DFT results

Formula  Space group  Case  Method  Remark  E_surf [J m⁻²]
CuPt4Nb5(110) surface  P4/mmm, no. 123  7.9 Å thick film  SevenNet-0 (machine-learned potential)  -  1.58
HgCdBeS3(11-20) surface  P3m1, no. 156  7.8 Å thick film  LDA  doubtful: it includes the strain energy of another functional's geometry  0.29
RhWNb6(100) surface  I4/mmm, no. 139  9.1 Å thick film  PBEsol  -  2.57
fluorite-type Sn2Pt(110) surface  -  6.8 Å thick film  vdW-DF3-opt1  doubtful: it includes the strain energy of another functional's geometry  0.82
Al2PdPt8(100) surface  C2/m, no. 12  13.3 Å thick film  TM  doubtful: it includes the strain energy of another functional's geometry  2.39
Rh5Sc6Ge(001) surface  Immm, no. 71  13.7 Å thick film  HSE06  doubtful: it includes the strain energy of another functional's geometry  1.63
Hf2La2O5Se2(101) surface  I4/mmm, no. 139  12.0 Å thick film  r2SCAN+rVV10  -  1.14
Pt3Rh5(110) surface  P4/mmm, no. 123  9.6 Å thick film  PET-OMAD-S (machine-learned potential)  -  2.45
Sn4Ni2Pd(0001) surface  R-3m, no. 166  8.9 Å thick film  GAM  doubtful: it includes the strain energy of another functional's geometry  0.70
Au2Ca2Ba(100) surface  I4/mmm, no. 139  9.6 Å thick film  HSE06  doubtful: it includes the strain energy of another functional's geometry  0.46
NaAsS2  C2/c  (001) surface, 11.0 Å film  HSE06  -  0.09
ScTe(110) surface  P4/nmm, no. 129  5.6 Å thick film  PBEsol  -  0.37
HgZn4S2Te3  Cm  (010) surface, 4.1 Å film  vdW-DF3-opt1  doubtful: it includes the strain energy of another functional's geometry  0.32
TaHfN(100) surface  P4/nmm, no. 129  4.9 Å thick film  MACE-MPA-0 (machine-learned potential)  -  2.25
CoNb2(101) surface  I4/mcm, no. 140  5.7 Å thick film  HSE06  doubtful: it includes the strain energy of another functional's geometry  2.80
AuPd2Zr2(001) surface  Cmcm, no. 63  4.9 Å thick film  r²SCAN  -  1.49
ScTi2Co3  P4/mmm  (110) surface, 8.4 Å film  r²SCAN  doubtful  2.16
SrCaMgAsSb  Cmc21  (100) surface, 6.7 Å film  r²SCAN  -  0.90
SnHf4Ge(101) surface  P4/mcc, no. 124  8.4 Å thick film  PBEsol  -  1.88
GaInO2(10-10) surface  R-3m, no. 166  4.3 Å thick film  PBEsol  -  1.05
Pd6SnSb2  P-62m  (10-10) surface, 6.4 Å film  PET-OMat-S (machine-learned potential)  -  0.92
La3AuAl3Si2  P-62m  (10-10) surface, 6.2 Å film  PBEsol  -  1.09
Ag4BaAs2(001) surface  P4_2/mnm, no. 136  4.3 Å thick film  HSE06  doubtful: it includes the strain energy of another functional's geometry  0.49
Sc2Ni2Zn  Immm  (010) surface, 7.7 Å film  SevenNet-l3i5 (machine-learned potential)  -  1.40
Al2IrTi(100) surface  I-4m2, no. 119  7.8 Å thick film  r²SCAN  -  1.91
rutile-type RuO2(100) surface  -  4.5 Å thick film  MACE-MPA-0 (machine-learned potential)  -  1.32
Ca3AuSn3Ge2  P-62m  (10-10) surface, 19.6 Å film  rev-vdW-DF2  doubtful: it includes the strain energy of another functional's geometry  0.65
In3CuAg3(10-11) surface  P6_3/mmc, no. 194  7.6 Å thick film  rev-vdW-DF2  doubtful: it includes the strain energy of another functional's geometry  0.83
Cu6Ni(001) surface  C2/m, no. 12  15.0 Å thick film  PBEsol  -  1.93
Pt2CoRh(11-20) surface  R-3m, no. 166  4.0 Å thick film  HSEsol  doubtful: it includes the strain energy of another functional's geometry  2.30
RhPt2Zn  I4/mmm  (100) surface, 3.8 Å film  HSEsol  doubtful: it includes the strain energy of another functional's geometry  2.21
Cu2SiTe3(010) surface  Fdd2, no. 43  18.7 Å thick film  r²SCAN  doubtful: it includes the strain energy of another functional's geometry  0.40